crystal; case; functional; remark; result
rutile TiO₂ with 1 Ti replaced by Mg and 1 oxygen vacancy in a supercell of 8 formula units; lowest arrangement found, (001) film at -2% biaxial strain, space group Cm; GGA-PBEsol; not checked against measurements; "elastic strain energy relative to the stress-free state 23.7 meV per formula unit; average in-plane stress (tensile positive) -6.2 GPa"
perovskite-type CaTiO₃; (111) film clamped to the lattice of SrRuO3, space group Pc; r2SCAN+rVV10; not checked against measurements; "elastic strain energy relative to the stress-free state 68.5 meV per formula unit; average in-plane stress (tensile positive) 7.4 GPa; biaxial epitaxial strain η (negative = compressive, positive = tensile) 2.65 %"
TiO₂ (rutile); (111) film at +3% biaxial strain, space group Cc; GGA-PBEsol; not checked against measurements; "elastic strain energy relative to the stress-free state 54.3 meV per formula unit; average in-plane stress (tensile positive) 8.3 GPa"
perovskite-type SrTiO₃; (110) film clamped to the lattice of SrVO3, space group Imm2; GGA-PBEsol; not checked against measurements; "elastic strain energy relative to the stress-free state 50.3 meV per formula unit; average in-plane stress (tensile positive) -7.2 GPa; biaxial epitaxial strain η (negative = compressive, positive = tensile) -2.11 %"
perovskite-type SrTiO₃; (111) film at +2% biaxial strain, space group Cc; GGA-PBEsol; "not checked against measurements; functionals give different space groups"; "elastic strain energy relative to the stress-free state 44.4 meV per formula unit; average in-plane stress (tensile positive) 5.9 GPa"
Ba-substituted perovskite SrTiO₃ (3 Ba on Sr sites per 4 formula units); lowest arrangement found, (111) film clamped to the lattice of SrRuO3, space group Pm; GGA-PBEsol; "not checked against measurements; for one orientation of the dopants"; "elastic strain energy relative to the stress-free state 33.3 meV per formula unit; average in-plane stress (tensile positive) -5.7 GPa; biaxial epitaxial strain η (negative = compressive, positive = tensile) -1.65 %"
perovskite LaAlO3; (110) film at -2% biaxial strain, space group Imma; DFT-LDA; not checked against measurements; "elastic strain energy relative to the stress-free state 54.6 meV per formula unit; average in-plane stress (tensile positive) -9.2 GPa"
TiO₂:Sn (rutile, 1 Sn_Ti in 8 f.u.); (110) film clamped to the lattice of RuO2, space group C2/m; r2SCAN+rVV10; not checked against measurements; "elastic strain energy relative to the stress-free state 70.6 meV per formula unit; average in-plane stress (tensile positive) 2.1 GPa; imposed in-plane lattice strain via the basal cell edge (+ = tensile) -3.12 %; εin-plane imposed through lattice constant c (tensile strain positive) 4.13 %"